Simulation summary

formula  system  functional  remark  binding energy of the Cu 2p3/2 photoemission line (zero at the Fermi level, calibrated using one measured line) [eV]  EB(Cu 2p3/2) − EB(substrate Cu 2p3/2) [eV]
adsorbate-free Cu(111)  surface Cu atom (bonded to H and 9 Cu; level with the adsorbate-free surface's top heavy atom; one of 6 alike) beside reacted SnH4 (split into H2Sn (on Cu) and 2 × H (on Cu)), surface concentration Γ = 1.14 nm⁻²  RPBE ΔSCF on r2SCAN+rVV10 geometries  its lab check passed, but had no case like this; other products may be lower  932.70  -0.11